Computed values

compound  functional  result
cubic NbRh3(111)/rhombohedral PtCoO2(0001) stack  r2SCAN+rVV10  work of interfacial separation 6.36 J m-2; shortest distance across the interface 2.71 Å; contact potential difference Φ(film) − Φ(substrate) -0.40 eV
P4/nmm SrTiN2(001) on F-43m CdSe(100)  r2SCAN+rVV10  work of interfacial separation 0.86 J m-2; shortest distance across the interface 2.19 Å; potential step due to the interface dipole -1.93 eV